| compound | symmetry | case | method | result |
|---|---|---|---|---|
| CdMnTe$_{2}$ (cadmium manganese telluride) | Cm | +2% equibiaxial strain in (001), other strain components zero | DFT (r2SCAN) | mean nearest-neighbour distance 2.796 Å; shortest Te nearest-neighbour distance 2.765 Å; longest Te–neighbour distance in the first coordination sphere 2.870 Å |
| Sr2Zr3O8 | C2/m | - | SevenNet-0+D3(BJ) (machine-learned potential) | heat of formation -3.3 eV atom⁻¹ |
| Zr$_{6}$IrSb$_{2}$ (zirconium iridium antimonide) | P-62m | -2.4% biaxial strain parallel to (0001) | DFT (r2SCAN) | a 7.686 Å; c lattice constant 3.758 Å; ρ 8.491 g/cc; mean nearest-neighbour distance 2.842 Å; shortest Ir nearest-neighbour distance 2.676 Å; longest Ir–neighbour distance in the first coordination sphere 2.676 Å |
| Ta-V compound TaV$_{2}$ | Cmmm | +1.6% [100] uniaxial strain | vdW-DF-C09 | DOS within ~0.2 eV of E$_{F}$ 1.622 states/eV per atom |